Calculated properties

RPBE ΔSCF on r2SCAN+rVV10 geometries predicts that an S atom (bonded to Ta of the surface) of reacted SF4 (split into S (on Ta) and 4 × F (on Ta)) on bare, distorted (100) surface of cubic TaN (coverage 0.65 × 10¹⁴ cm⁻²) (remark: not checked against measurements; the thin slab distorts; the surface is metastable, as it has a lower form; the slab is probably too thin, so it may be 0.4 eV off; other products may be lower) has a XPS chemical shift of S 2p3/2 vs. S bonded to 4 F in SF4(g) (adsorbate-free surface work function added) of -12.99 eV.

PBEsol ΔSCF on r2SCAN+rVV10 geometries gives an S atom (bonded to 2 C, and to 2 Cu of the surface) of intact adsorbed Et2S on adsorbate-free Cu(111) (coverage 1.14 × 10¹⁴ cm⁻²) (remark: not checked against measurements) a core-level S 2p3/2 binding-energy shift (relative to S bonded to 2 C in gaseous Et2S, after adding the adsorbate-free surface's work function) of 0.07 eV.

CCSD(T) with a fixed core hole on r2SCAN+rVV10 geometries gives an S atom (bonded to 2 O) of gaseous sulfur dioxide (SO2) (isolated molecular species) an EB(S 2p3/2) − EB(S 2p3/2 of S bonded to 2 H in gas-phase H2S) of 4.45 eV.

HSE06 ΔSCF on r2SCAN+rVV10 geometries predicts that an S atom (bonded to O and Si of the surface) of reacted atomic S (turned into HOS (with OH from the slab, on Si)) on α-quartz SiO2(0001) with a geminal silanol surface concentration of 9.7 × 10¹⁴ cm⁻² (coverage 0.70 × 10¹⁴ cm⁻²) (remark: not checked against measurements; other products may be lower) has an EB(S 2p3/2) − EB(S 2p3/2 of S bonded to 2 H in gas-phase H2S) of -0.57 eV.